{"compound": "Ta4CoAs", "space_group": "I422, tetragonal", "method": "r2SCAN", "magnitude of the Co spin magnetic moment with spin-orbit coupling [μB]": 0.45}
{"compound": "Ho4GaSbS9", "space_group": "Aea2, orthorhombic", "method": "r2SCAN", "E_form [eV per atom]": -1.8}
{"compound": "Sc6Co5", "space_group": "Immm, orthorhombic", "method": "r2SCAN", "largest sphere-integrated spin magnetic moment [μB]": 1.21}
{"compound": "PbBeSiO4", "space_group": "Cm, monoclinic", "method": "r2SCAN shifted to the HSE06 gap+SOC", "direct absorption onset at α = 1 μm⁻¹ [eV]": 4.95, "calculated absorption threshold measured from the band-gap energy [eV]": 0.07, "direct absorption onset at α = 10 μm⁻¹ [eV]": 5.06, "linear absorption coefficient (direct transitions, 589 nm) [per μm]": 0.00, "ideal solar cell efficiency η (thickness L = 0.5 μm, direct absorption) [%]": 0.0}
{"compound": "AlRhO2", "space_group": "P63/mmc", "method": "r2SCAN", "nearest-neighbour bond length d(Al–O) [Å]": 1.88, "nearest-neighbour bond length d(Rh–O) [Å]": 2.04}
{"compound": "Ba4Mn3PuO12", "space_group": "C2/m, monoclinic", "method": "r2SCAN+U", "average volume per atom [Å³ per atom]": 14}
{"compound": "Ba2PdInO6", "space_group": "Fm-3m", "method": "r2SCAN", "In 5p PDOS per atom integrated over occupied states": 0.7, "occupied In 5p band centre relative to EF [eV]": -3.82, "O 2p PDOS per atom integrated over occupied states": 5.0, "occupied O 2p band centre relative to EF [eV]": -1.86}
{"compound": "cubic ZnZrF6", "method": "r2SCAN", "E_form [eV per atom]": -3.5}
{"compound": "Sc5HfNi6", "space_group": "Immm, orthorhombic", "method": "r2SCAN", "stiffness coefficient c11 [GPa]": 191, "stiffness coefficient c12 [GPa]": 88.4, "stiffness coefficient c13 [GPa]": 89.3, "stiffness coefficient c22 [GPa]": 187, "stiffness coefficient c23 [GPa]": 89.8, "stiffness coefficient c33 [GPa]": 183}
{"compound": "Y2Ni5Ge3", "space_group": "Cmc21, orthorhombic", "method": "r2SCAN", "Bader partial charge averaged over Y sites [e]": 1.69, "Bader partial charge averaged over Ni sites [e]": -0.37, "Bader partial charge averaged over Ge sites [e]": -0.52}
{"compound": "La3TiBi5", "space_group": "P63/mcm", "method": "r2SCAN+rVV10", "D(EF) with spin-orbit interaction [per eV per atom]": 0.34}
{"compound": "Ti2PSe", "space_group": "R3m, rhombohedral", "method": "r2SCAN", "E_form [eV per atom]": -1.2}